Task: estimate the MACE-MPA-0 (machine-learned potential) result for ordered CaCuAs0.5Sb0.5 (P-6m2) (remark: without LO-TO splitting).
Answer: top optical phonon 219 cm⁻¹

Task: estimate the HSE06 result for RhPtAl2 (P4/mmm).
Answer: calculated band gap 0.0 eV